Compound & Theory & Remark & Shortest Ta–N bond length between adsorbate and surface [Å] & Shortest tantalum-tantalum bond from adsorbate to surface [Å] & Shortest Br–Ta bond length between adsorbate and surface [Å] & Maximum Ta-Br bond length within the adsorbate [Å] & Intramolecular Ta–N bond length of the adsorbed species [Å] & Maximum N-H bond length within the adsorbate [Å] \\
\hline
Ta(NH$_{3}$)Br$_{2}$ on N-terminated ε-TaN(10$\bar{1}$1) & rev-vdW-DF2 & some starts fell apart, so it may be short-lived & 2.02 & 2.63 & 2.83 & 2.74 & 2.31 & 1.03 \\